Computed values

- SrCaFeNbO6 (F-43m, no. 216), at 20 GPa: DFT (PBEsol) magnetic moment per atom 0.10 μB per atom
- ordered PbS0.25Se0.25Te0.5 (P2/m, no. 10): HSEsol computed bandgap energy 0.95 eV
- ordered W0.5Mo0.5N (P3m1, no. 156), -1% (10-10) biaxial strain: revPBE atomic volume 11.9 Å³ per atom
- ScInGa2O6 (R3, no. 146), +1.6% (0001) biaxial strain: DFT (PBE) lowest zone-centre optic mode frequency (negative when imaginary) 130.2 cm^-1, average electronic part of the relative permittivity 4.816, long-wavelength index of refraction (isotropic average) 2.195, double refraction (n_e − n_o) -0.091
- ZrSSe (P3m1): DFT (PBE) (remark: doubtful: the gap is so narrow that the bands may be crossed or inverted) computed bandgap energy 0.09 eV; vs observed: ZrSSe (P-3m1): band gap 1.46 eV (single crystal, n-type, approximate)
- zinc-blende GaN (F-43m, no. 216), at 1.5 GPa: GW (G₀W₀@LDA) computed smallest direct gap 2.820 eV; vs observed: GaN (zincblende, F-43m) at ambient pressure: band gap 3.3 eV (0 K)
- Sr2NbPbO6 (P4/mmm): MACE-MPA-0 (machine-learned potential) atomic volume 15.5 Å³ per atom
- ordered Sn0.5Ge0.25Si0.25 (P-4m2, no. 115), +0.5% (001) biaxial strain: DFT (PBEsol) lowest zone-centre optic mode frequency (negative when imaginary) 57.09 cm^-1